First-principles data

Q: What does GGA-PBEsol give for Ga5BAs6 in P3m1, #156 (+1.5% biaxial strain in the (10-10) plane)?
A: The average in-plane stress (tensile positive) is 2.215 GPa.

Task: estimate the GGA-PBEsol result for high quartz (SiO2) (-2.4% biaxial strain in the (0001) plane).
Answer: average in-plane stress (tensile positive) -3.361 GPa